an O vacancy with added F near the interface of Al2O3 on GaN(0001), 0.8 Å into the amorphous Al2O3 from interface 1, the Ga face, (0001), of GaN against Al2O3
functional: HSE06 hybrid DFT
remark: one site in one model; not checked against measurements
binding energy (positive if bound) relative to interstitial F 5.2 Å into the amorphous Al2O3 (Fermi level at the CBM of GaN): -0.20 eV